First-principles data

TiN(111) covered by 2/3 ML O + 1/3 ML OH, both on the N sites that continue the bulk lattice, F atom (bonded to Ti of the surface) of adsorbed atomic F, coverage 1.08 per nm² by r²SCAN+rVV10 (remark: an idealized termination; a bond of the surface opens) → bond length F-Ti (to the surface) 1.78 Å, height above the adsorbate-free surface's top heavy atom 2.4 Å
clean C54-TiSi₂(001) slab, F atom (bonded to Ti of the surface; one of 3 alike) of reacted ClF3 (split into Cl (on Ti) and 3 × F (on Ti)), coverage 0.64 per nm² by r²SCAN+rVV10 (remark: the thin slab distorts; the surface is metastable, as it has a lower form; other products may be lower) → bond length F-Ti (to the surface) 1.79 Å, height above the adsorbate-free surface's top heavy atom 1.9 Å
hydroxylated α-Al2O3(0001), with 15.3 bridging OH per nm², F atom (bonded to Ti; one of 2 alike) of intact adsorbed TiF4, coverage 0.73 per nm² by r²SCAN+rVV10 → bond length F-Ti 1.77 Å, height above the adsorbate-free surface's top heavy atom 3.0 Å